At the r2SCAN level, a neutral Ge vacancy (site 4 of 12) in SnGe6Si [Cm] (32-atom cell) shows a density of states within about 0.4 eV of the Fermi level of 0.135 states/eV per atom.
At the HSE06 level, a neutral Ag-on-La antisite in LaAg5 [F-43m] (24-atom cell) shows a density of states within about 0.4 eV of the Fermi level of 0.373 states/eV per atom.
According to PBEsol, LuWO4 [P2/c] has a density of states within about 0.4 eV of the Fermi level of 0.429 states/eV per atom.
According to r2SCAN+rVV10, Co₃FeSi₄ [R3] has a density of states within about 0.4 eV of the Fermi level of 0.420 states/eV per atom, a spin polarisation near the Fermi level of -41.93 % and a largest spin moment on one atom of 0.832 μB.